Computed values

Formula & Space group & System & Theory & Remark & Result \\
\hline
Ca3Au3Zn & C2/m & - & DFT (r2SCAN) & - & average Bader volume of Ca 14.8 Å³; average Bader volume of Au 34.6 Å³; average Bader volume of Zn 18.4 Å³ \\
Nb3WB4 & Pm & - & DFT (r2SCAN) & - & V/N 11.1 Å³ per atom \\
LiReO4 & P-1 & - & hybrid DFT (HSE06) & - & computed min. direct gap 5.74 eV; computed energy gap including spin-orbit interaction 5.71 eV; computed smallest same-k valence-to-conduction gap with SOC 5.71 eV \\
LiYNpS4 & Imma & - & r2SCAN+rVV10 & - & average Bader volume of Li 4.2 Å³; average Bader volume of Y 14.3 Å³; average Bader volume of Np 19.0 Å³; average Bader volume of S 34.0 Å³ \\
CaNiBi2 & P4/nmm & - & r2SCAN+rVV10 & - & Ca 3d partial density of states at the Fermi level per eV per Ca atom 0.36; Ni 3d partial density of states at the Fermi level per eV per Ni atom 0.78; Bi 6s partial density of states at the Fermi level per eV per Bi atom 0.025; Bi 6p partial density of states at the Fermi level per eV per Bi atom 0.51 \\
SrAlPuO6 & P-31c & - & DFT (r2SCAN) & - & electron effective mass for density of states calculations 17 m₀; 300 K effective density of conduction-band states N_C 1.7e+21 cm⁻³; spacing of the two lowest conduction bands in the spin channel of the CBM 0.00 eV; energy separation to the opposite-spin conduction band minimum 0.22 eV; hole mass 3.0 m₀; hole density-of-states effective mass 1.9 m₀ \\
TlAs2O6 & P-31m & - & DFT (r2SCAN) & - & 4p orbital population per As atom (occupied states) 1.2; band center ε_4p − E_VBM of occupied As states -5.72 eV; 2p orbital population per O atom (occupied states) 4.9; band center ε_2p − E_VBM of occupied O states -3.01 eV \\
Li2AgUCl8 & P-1 & - & r2SCAN+U & - & mean atoms-in-molecules (AIM) charge on Li 0.91 e; mean atoms-in-molecules (AIM) charge on Ag 0.62 e; mean atoms-in-molecules (AIM) charge on U 2.54 e; mean atoms-in-molecules (AIM) charge on Cl -0.62 e \\
LaRhSbO6 & P312 & - & DFT (r2SCAN) & - & minimum Sb–O interatomic distance 1.99 Å; minimum Rh–O interatomic distance 2.00 Å; minimum La–O interatomic distance 2.45 Å \\
YRhPtAu & Pmmm & - & DFT (r2SCAN) & - & reflectance at 450 nm 54 %; reflectance at 550 nm 57 %; reflectance at 633 nm 53 %; reflectance at 650 nm 52 % \\
BaVO(H2PO4)(PO4)·H2O & P2_1/c & - & r2SCAN+U & - & minimum H–O interatomic distance 0.98 Å; minimum P–O interatomic distance 1.51 Å; minimum V–O interatomic distance 1.61 Å; minimum Ba–O interatomic distance 2.76 Å \\
Ra2EuSbO6 & Fm-3m & 151Eu Mössbauer spectroscopy & DFT (r2SCAN) & - & Eu isomer shift δ (vs. EuF3) 2.1 mm/s \\
MoNiAu2 & P4mm & - & DFT (r2SCAN) & - & bulk resistivity times mean free path along the axis where the product is largest 13.6 ×10⁻¹⁶ Ω m² \\
Ca2IrSi2 & P4/mbm & - & DFT (r2SCAN) & - & plasma frequency ω_p 3.01 eV; r.m.s. Fermi speed 4.60 ×10⁵ m/s; ρ·λ 25.6 ×10⁻¹⁶ Ω m²; minimum plasma frequency 2.04 eV; maximum Drude plasma frequency 3.40 eV; resistivity × MFP along the best axis 20.6 ×10⁻¹⁶ Ω m² \\
ordered Nb3Ga0.5Al0.5 & Pm-3 & - & DFT (r2SCAN) & - & real part ε_1 of the complex permittivity for 633 nm light -1.2; imaginary part of the relative permittivity at 633 nm 29 \\
HfTi2NiPd3As4 & Pm & - & DFT (r2SCAN) & - & second-order elastic constant C44 62.3 GPa; second-order elastic constant C55 59.6 GPa; second-order elastic constant C66 68.9 GPa; second-order elastic constant C15 1.8 GPa; second-order elastic constant C25 0.9 GPa; second-order elastic constant C35 7.6 GPa \\
CuOF2 & C2/m & - & r2SCAN+rVV10 & - & E_form -1.34 eV atom⁻¹ \\
Mg6MnGa2 & Cm & - & DFT (r2SCAN) & - & second-order elastic constant C44 23.9 GPa; second-order elastic constant C55 27.0 GPa; second-order elastic constant C66 27.0 GPa; second-order elastic constant C15 5.6 GPa; second-order elastic constant C25 0.6 GPa; second-order elastic constant C35 3.6 GPa \\
SrMg2Ni9 & R-3m & - & DFT (r2SCAN) & - & principal component of the electric field gradient at the strontium site 2.69 ×10²¹ V/m²; Sr-site field-gradient asymmetry parameter 0.00; modulus of the strontium nuclear quadrupole coupling e²Qq/h 19.9 MHz; highest-frequency Sr NQR line 3.31 MHz; principal component of the electric field gradient at the magnesium site 0.14 ×10²¹ V/m²; Mg-site field-gradient asymmetry parameter 0.00 \\
AgB2PO6 & C2/c & - & r2SCAN + spin-orbit coupling & - & energy separation of the spin-split valence bands 0.00 meV; valence-band linear Rashba/Dresselhaus spin-splitting coefficient 0.00 eV Å; conduction-band spin splitting Δ_c 0.00 meV; SOC-induced spin-splitting parameter α (conduction band) 0.00 eV Å \\
TiRhGa & P-62m & - & DFT (r2SCAN) & - & bulk resistivity times mean free path along the axis where the product is largest 49.6 ×10⁻¹⁶ Ω m² \\
Ca8Zn2Ga & C2/m & - & DFT (r2SCAN) & metallic, and in good metals electrons carry most of the heat & B/G ratio 1.86; longitudinal wave velocity 4.15 km s⁻¹; S-wave velocity V_S 2.32 km s⁻¹; average sound speed v_avg 2.59 km s⁻¹; Debye characteristic temperature 243 K; κ_L,min 0.49 W/mK \\
LaZn2GaGe & P4/nmm & - & DFT (r2SCAN) & - & 5d orbital population per La atom (occupied states) 2.4; occupied La 5d band center relative to the Fermi level -2.92 eV; 4f orbital population per La atom (occupied states) 0.2; occupied La 4f band center relative to the Fermi level -1.81 eV; 3d orbital population per Zn atom (occupied states) 9.9; occupied Zn 3d band center relative to the Fermi level -8.03 eV \\
C15H11Br2N3Zn & C2/c & - & r2SCAN+rVV10 shifted to the HSE06 gap & - & refractive index at 589 nm at 56° to the c axis 1.65; real part of the refractive index for E ∥ b at 589 nm 2.09; refractive index at 589 nm for light polarized at 18° to a 2.15 \\